First-principles data

r2SCAN+rVV10 gives a surface O atom (bonded to Zn, and to Sn of the adsorbate; 0.7 Å above the adsorbate-free surface's top heavy atom) beside the adsorbed product of the step O-H* + Sn(tBu)(NMe2)3 → O-Sn(tBu)(NMe2)2* + HNMe2 on hydroxyl-covered wurtzite-type ZnO(0001) bearing 5.6 bridge-bonded OH groups per square nanometer (adsorption density 0.92 nm⁻²) (remark: the slab has an unscreened polarization field; the product may have lower forms) a d(O–Zn) of 1.92 angstrom and a length of the O-Sn bond to the adsorbed species of 1.98 angstrom.